Computed values

## gas-phase dissociation CoCp(C4H6)⁻ (rearranged) → CoCp⁻ + 1,3-C4H6, ligand: butadiene
ωB97M-V//ωB97X-D3(BJ) results
remark: not checked against measurements; the double hybrid and the other functionals disagree; a ground state's spin is unsure; a structure keeps a stray imaginary mode
E_diss at 0 K: 1.79 eV

## gas-phase dissociation Cu(Me-amd)2⁺ → Cu(Me-amd) + Me-amd⁺ (rearranged), Me-amd: N,N'-dimethylacetamidinato
ωB97M-V//ωB97X-D3(BJ) results
remark: not checked against measurements; a ground state's spin is unsure
E_diss at 0 K: 4.15 eV

## gas-phase dissociation ZrCl3(hmds)⁻ → ZrCl3⁻ + hmds, hmds: bis(trimethylsilyl)amido
ωB97M-V//ωB97X-D3(BJ) results
remark: not checked against measurements; a ground state's spin is unsure
E_diss at 0 K: 4.58 eV

## gas-phase dissociation BMe2(NiPr2)⁺ → BMe2⁺ + NiPr2
ωB97M-V//ωB97X-D3(BJ) results
remark: not checked against measurements
E_diss at 0 K: 3.14 eV

## the gas-phase dissociation V(NtBu)I3⁻ → VI3 + NtBu⁻
ωB97M-V//ωB97X-D3(BJ) results
remark: not checked against measurements; the double hybrid and the other functionals disagree; far from the other functionals
E_diss at 0 K: 6.81 eV

## gas-phase dissociation Ti(CH2Ph)Cl3⁺ → Ti(CH2Ph)Cl2⁺ (rearranged) + Cl
ωB97M-V//ωB97X-D3(BJ) results
remark: not checked against measurements
E_diss at 0 K: 2.36 eV

## the gas-phase dissociation PtCp2⁺ → PtCp + Cp⁺
ωB97M-V//ωB97X-D3(BJ) results
remark: not checked against measurements
E_diss at 0 K: 5.91 eV

## gas-phase dissociation Ni(OH)(hfac)⁻ → Ni(OH) + hfac⁻, hfac: hexafluoroacetylacetonato
ωB97M-V//ωB97X-D3(BJ) results
remark: not checked against measurements
E_diss at 0 K: 2.39 eV

## gas-phase dissociation GeCl3(SMe)⁺ → GeCl3 + SMe⁺ (rearranged)
ωB97M-V//ωB97X-D3(BJ) results
remark: not checked against measurements
E_diss at 0 K: 1.49 eV

## the gas-phase dissociation Ni(OH)(iPr-amd)⁻ → Ni(iPr-amd) + OH⁻, iPr-amd: N,N'-diisopropylacetamidinato
ωB97M-V//ωB97X-D3(BJ) results
remark: not checked against measurements
E_diss at 0 K: 3.12 eV

## gas-phase dissociation Cu(nacnac)(PF3)⁺ → Cu(PF3) + nacnac⁺ (rearranged), nacnac: N,N'-dimethyl-2,4-pentanediiminato
ωB97M-V//ωB97X-D3(BJ) results
remark: not checked against measurements
E_diss at 0 K: 2.18 eV

## gas-phase dissociation Fe(C2Me2)(CO)4⁺ → Fe(CO)4 + MeC≡CMe⁺, C2Me2: 2-butyne
ωB97M-V//ωB97X-D3(BJ) results
remark: not checked against measurements; the double hybrid and the other functionals disagree; a ground state's spin is unsure
E_diss at 0 K: 3.51 eV